Computed values

When anatase TiO$_{2}$ with zinc replacing 1 of the titanium atoms and 1 zinc interstitial in every 16 formula units (zero-stress geometry in Pm, lowest-energy atomic arrangement found, directions of the perfect anatase cell, taking a ≤ b) is calculated with PBEsol (remark: not checked against measurements; functionals give different space groups; includes local shifts around the defects), the mean polar displacement of Ti along a is 0.004 Å, the mean polar displacement of Ti along b is 0.000 Å and the mean polar displacement of Ti along c is 0.005 Å.

We ran LDA on Ca-site co-substituted CaTiO$_{3}$ perovskite (1 La + 1 Li, 8-f.u. cell) (cell relaxed to zero stress, most favorable configuration found, in space group Pm, pseudocubic coordinate system with a ≤ b ≤ c) (remark: not checked against measurements; the perovskite cell's tilts and polarity may come from its cation order; includes local shifts around the defects) and found that its mean polar displacement of Ti along a is 0.000 Å, its mean polar displacement of Ti along b is 0.025 Å and its mean polar displacement of Ti along c is 0.085 Å.

We ran r2SCAN+rVV10 on anatase TiO$_{2}$ co-doped with 1 Ga and 1 V on Ti sites per 16 formula units (stress-free P1 structure, lowest-energy arrangement identified, parent anatase axes, a ≤ b) (remark: not checked against measurements; includes local shifts around the defects) and found that its mean polar displacement of Ti along a is 0.006 Å, its mean polar displacement of Ti along b is 0.003 Å and its mean polar displacement of Ti along c is 0.001 Å.

When (Er, F) co-doped anatase TiO$_{2}$ (1 Er_Ti + 1 F_O in 16 f.u.) (energetically preferred among the configurations studied, free of stress, space group No. 25 (Pmm2), a ≤ b (ideal anatase host axes)) is calculated with LDA (remark: not checked against measurements; functionals disagree on whether it's polar; includes local shifts around the defects), the mean polar displacement of Ti along a is 0.000 Å, the mean polar displacement of Ti along b is 0.000 Å and the mean polar displacement of Ti along c is 0.021 Å.

When In-doped anatase TiO$_{2}$ with 1 In on the Ti sublattice and 1 H at interstitial sites per 16 f.u. (zero-stress geometry in Pm, lowest-energy atomic arrangement found, directions of the perfect anatase cell, taking a ≤ b) is calculated with PBEsol (remark: not checked against measurements; includes local shifts around the defects), the mean polar displacement of Ti along a is 0.018 Å, the mean polar displacement of Ti along b is 0.000 Å and the mean polar displacement of Ti along c is 0.000 Å.

We ran r2SCAN+rVV10 on Ruddlesden-Popper Sr5Ti4O13 with 2 Ca for Sr in 2 formula units (lowest arrangement found, stress-free, space group Cc, the ideal Ruddlesden-Popper cell's axes a ≤ b) (remark: not checked against measurements; includes local shifts around the defects) and found that its mean polar displacement of Ti along a is 0.021 Å, its mean polar displacement of Ti along b is 0.021 Å and its mean polar displacement of Ti along c is 0.006 Å.

We ran PBEsol on Ti-site co-substituted BaTiO$_{3}$ perovskite (1 Mg + 2 Nb, 8-f.u. cell) (lowest-energy config. found, stress = 0, SG Cm, pseudocubic a ≤ b ≤ c) (remark: not checked against measurements; includes local shifts around the defects) and found that its mean polar displacement of Ti along a is 0.065 Å, its mean polar displacement of Ti along b is 0.108 Å and its mean polar displacement of Ti along c is 0.108 Å.

When perovskite BaTiO3 with 1 Sc for Ti and 1 interstitial H in 8 formula units (lowest arrangement found, stress-free, space group P1, pseudocubic axes a ≤ b ≤ c) is calculated with PBEsol (remark: not checked against measurements; includes local shifts around the defects), the mean polar displacement of Ti along a is 0.006 Å, the mean polar displacement of Ti along b is 0.038 Å and the mean polar displacement of Ti along c is 0.142 Å.

When a (111)-oriented SrTiO$_{3}$/BaZrO$_{3}$ perovskite superlattice (period of 1 + 1 cation planes, relaxed to zero stress, space group P1, axes a$_{pc}$ ≤ b$_{pc}$ ≤ c$_{pc}$) is calculated with LDA (remark: not checked against measurements; its symmetry isn't settled; omits the quantum motion that keeps real SrTiO3 non-polar), the mean polar displacement of Ti along a is 0.000 Å, the mean polar displacement of Ti along b is 0.002 Å, the mean polar displacement of Ti along c is 0.000 Å and the ionic polarization from formal charges is 0.3 μC/cm².

When perovskite-type BaTiO$_{3}$ in which strontium replaces 1 of the barium atoms and zirconium replaces 1 of the titanium atoms in 8 formula units (one quasi-random supercell, stress: none, space group: R3m, pseudocubic axes: a ≤ b ≤ c) is calculated with LDA (remark: not checked against measurements; includes local shifts around the defects), the mean polar displacement of Ti along a is 0.085 Å, the mean polar displacement of Ti along b is 0.085 Å and the mean polar displacement of Ti along c is 0.085 Å.

We ran LDA on Zn-doped anatase TiO$_{2}$ with 1 Zn on the Ti sublattice and 2 H at interstitial sites per 16 f.u. (stress-free P1 structure, lowest-energy arrangement identified, parent anatase axes, a ≤ b) (remark: not checked against measurements; includes local shifts around the defects) and found that its mean polar displacement of Ti along a is 0.013 Å, its mean polar displacement of Ti along b is 0.004 Å, its mean polar displacement of Ti along c is 0.002 Å and its ionic polarization from formal charges is 1.5 μC/cm².

We ran r2SCAN+rVV10 on a superlattice of alternating (001) layers of anatase TiO$_{2}$ and HfO$_{2}$ (5/1 cation-plane period, stress-free, C2, a ≤ b in the ideal anatase frame) (remark: not checked against measurements; functionals disagree on whether it's polar) and found that its mean polar displacement of Ti along a is 0.003 Å, its mean polar displacement of Ti along b is 0.003 Å, its mean polar displacement of Ti along c is 0.000 Å and its ionic polarization from formal charges is 0.6 μC/cm².